First-principles data

[HSE06 hybrid DFT] alpha-quartz SiO2 (P3221), vacancy of Si next to interstitial H, charge 0, spin 1/2, about C1 symmetry, nucleus: O with 1 O at 1.33 Å and 1 Si at 1.71 Å, part of the defect, 1.33 Å from the atom with the most spin: isotropic ¹⁷O hyperfine coupling a = -25.5 MHz, axial ¹⁷O hyperfine coupling b (A∥ = a + 2b) = -49.2 MHz, quadrupole coupling eQVzz/h of ¹⁷O = -12.8 MHz, field-gradient asymmetry η = 0.20, net spin on the atom (in its Voronoi cell) = 0.257 electrons, net s spin on the atom (in its PAW sphere) = 0.004 electrons
[DD-PBE0 on HSE06 geometries] monoclinic hafnium oxide (No. 14), C substitutional on O neighboring a F substitutional on O (C_O–F_O), charge 0, spin 1/2, on the O site with 4 Hf at a mean 2.20 Å and the O site with 3 Hf at a mean 2.08 Å, about C1 symmetry, nucleus: O with 3 Hf at 2.04 to 2.16 Å, 2.99 Å from the atom with the most spin (remark: this charge is never the stable one): isotropic ¹⁷O hyperfine coupling a = -5.35 MHz, axial ¹⁷O hyperfine coupling b (A∥ = a + 2b) = -3.56 MHz, quadrupole coupling eQVzz/h of ¹⁷O = -0.69 MHz, net spin on the atom (in its Voronoi cell) = 0.024 electrons
[DD-PBE0 on HSE06 geometries] α-alumina, Al interstitial (Alᵢ), charge 0, spin 1/2, about C3 symmetry, nucleus: O with 3 Al at 1.75 to 1.80 Å, 2.94 Å from the atom with the most spin, mean of 3 alike (remark: the state is in doubt): isotropic ¹⁷O hyperfine coupling a = -43.6 MHz, axial ¹⁷O hyperfine coupling b (A∥ = a + 2b) = -7.16 MHz, net spin on the atom (in its Voronoi cell) = 0.050 electrons
[r2SCAN on HSE06 geometries] wurtzite zinc oxide, Sn substitutional on Zn neighboring a Zn vacancy defect (Sn_Zn–Vac_Zn), charge +1, spin 1/2, about C1 symmetry, nucleus: O with 4 Zn at 1.95 to 1.99 Å, 3.02 Å from the atom with the most spin (remark: in a test radical the isotropic part was over 25% off the all-electron value): isotropic ¹⁷O hyperfine coupling a = -5.00 MHz, axial ¹⁷O hyperfine coupling b (A∥ = a + 2b) = -7.80 MHz